Ag2SnWS6 (R3)
functional: MACE-MPA-0 (machine-learned potential)
V/N: 21.3 Å³/atom